Computed values

LAK on r²SCAN geometries run on a-InZnO (In:Zn = 1:5), Zn atom (bonded to 5 O; 2.79 Å from the defect) at interstitial H (charge +1; as a hydroxyl; nearest metals Zn at 2.3 Å, Zn at 2.4 Å, Zn at 2.6 Å, Zn at 2.7 Å and Zn at 2.8 Å) (remark: such values missed their lab check; a learned potential made the glass; includes a lasting rearrangement of the glass) finished: quadrupole coupling C_Q of ⁶⁷Zn = 9.2 MHz